Simulation summary

RuRh2Pd (R-3m), (11-20) surface, 4.0 Å film | r2SCAN | electron work function 4.39 eV
Sc3Pd2Al3Si (P-62m), (10-10) surface, 18.4 Å film | BLYP | electron work function 3.19 eV
CoPt2 (P-62m), (10-10) surface, 18.9 Å film | r2SCAN | electron work function 5.16 eV
MoTi2Ge6 (C222), (001)-oriented surface, 13.4 Å film | rMS-RPBEl | electron work function 3.80 eV
LaZrNi2Ge2 (P-3m1), (11-20) surface, 6.3 Å film | r2SCAN | electron work function 3.90 eV
AuV8 (I4/mmm), (110)-oriented surface, 12.5 Å film | HSE06 | electron work function 4.63 eV
In2AgSc3 (P-3m1), (10-10)-oriented surface, 4.3 Å film | PBEsol | electron work function 3.58 eV
Ni2PtFe4Mn (Cm), (010)-oriented surface, 6.8 Å film | PBEsol | electron work function 4.31 eV
Ti2NbCo3 (Imma), (001) surface, 11.7 Å film | HSE06 | electron work function 4.30 eV
GaCu2Ti3 (P4/mmm), (110)-oriented surface, 3.9 Å film | r2SCAN | electron work function 3.89 eV
Al8CuRu3 (Immm), (010)-oriented surface, 4.2 Å film | HISS (remark: doubtful) | electron work function 3.69 eV
AuTaHf (P4/nmm), (100)-oriented surface, 6.9 Å film | r2SCAN | electron work function 3.80 eV
AgRhTi4 (P4/mmm), (110)-oriented surface, 6.4 Å film | r²SCAN+rVV10 | electron work function 4.09 eV
GaIn2Mg3Ca3, (10-10)-oriented film, about 14 Å thick (on the ordered crystal's own axes), with Sr for the outermost Ca | PBEsol | electron work function 2.94 eV
In3Au2IrY3 (P-62m), (10-10)-oriented surface, 6.6 Å film | vdW-DF-C09 | electron work function 2.94 eV
Zn2AuMn (I-4m2), (100)-oriented surface, 6.0 Å film | PBEsol | electron work function 4.41 eV
Pt2YSrP2 (P-3m1), (11-20)-oriented surface, 8.2 Å film | HISS | electron work function 4.17 eV
Al3CoRh2 (P4/mmm), (101)-oriented surface, 11.1 Å film | vdW-DF2 | electron work function 4.27 eV
Hf2CuIn (I4/mmm), (100) surface, 11.0 Å film | r²SCAN+rVV10 | electron work function 4.17 eV
Al2La8Ge (C2/m), (001)-oriented surface, 13.4 Å film | LDA | electron work function 2.96 eV
ordered CoIn0.2Al0.8 (P4/mmm), (110)-oriented surface, 4.0 Å film | PBEsol+SOC | electron work function 4.50 eV
Pd8NbTi2 (C2/m), (001)-oriented surface, 6.0 Å film | PBEsol | electron work function 4.19 eV
Co3RbO6, (010)-oriented film, about 13 Å thick (on the ordered crystal's own axes), with Ir for the outermost Co | PBEsol | electron work function 4.64 eV
Ni3CoFe2 (P-3m1), (11-20)-oriented surface, 3.7 Å film | r2SCAN | electron work function 4.06 eV
In4AuNi (P4/mmm), (101)-oriented surface, 14.6 Å film | PBEsol | electron work function 4.13 eV
CuAg4 (Pmmm), (110)-oriented surface, 4.5 Å film | r2SCAN | electron work function 4.59 eV
lithium ozonide (LiO3) (Imm2), (100)-oriented surface, 8.2 Å film | r²SCAN+rVV10 | electron work function 5.41 eV
AgInSn3 (C2/m), (100) surface, 9.2 Å film | PBEsol | electron work function 3.99 eV
Au2Al, (110) film, about 10 Å thick, with Cu for the outermost Au | HSE06 | electron work function 4.47 eV
AuBa (Pnma), (100)-oriented surface, 12.4 Å film | rMS-RPBEl | electron work function 1.75 eV
ordered Hf0.5Ti0.5VSe4 (C2/m), isolated sheet, 2 layers | vdW-DF-cx | electron work function 5.57 eV
Cu4Mo (I4/mmm), (110)-oriented surface, 3.6 Å film | LDA | electron work function 4.63 eV